{"compound": "cubic ZnS (F-43m) with In on 3.12% of the Zn sites (8.0×10²⁰ cm⁻³)", "system": "periodic array of neutral dopants, at the undoped r2SCAN lattice, no spin-orbit coupling", "method": "r2SCAN", "remark": "not checked against measurements; a negative gap means that bands overlap; its carriers are neither clearly free nor bound", "calculated gap between the doped cell's filled and empty bands (at the sampled k-points) [eV]": -0.083}
{"compound": "(0001)-oriented α-Al₂O₃ with its surface hydroxylated to 15.3 bridging OH per nm²", "system": "O atom (in C4H10AlO4; bonded to C and Al; accepting 2 H bonds from O) of the adsorbed product of the step O-AlMe(OiPr)* + O3 → O-AlMe(OCMe2-OOOH)* (earlier: AlMe2(OiPr) monomer binds at O-H and loses Me as CH4), coverage 0.73 × 10¹⁴ cm⁻²", "method": "r2SCAN on r2SCAN+rVV10 geometries", "remark": "the product may have lower forms", "Bader charge of O (ground state) [e]": -1.38, "Bader charge of O (with the core hole, counting its charge) [e]": -0.80, "adsorbate's gain of Bader electrons with the core hole (which overstates the charge transfer)": 0.12}